First-principles data

| formula | space group | case | method | remark | hole mass (harmonic mean over directions) [m_e] |
|---|---|---|---|---|---|
| Sb2Se2Te | - | isolated sheet, +1.5% equibiaxial in-plane strain | revPBE+SOC | - | 0.528 |
| BaSrHfSnO6 | F-43m, cubic | - | r²SCAN | doubtful | 1.217 |
| ZnSnO2 | Pmm2, orthorhombic | - | LDA | doubtful | 1.496 |
| Na2ZnSiO4 | C2221 | - | PBEsol | doubtful | 3.785 |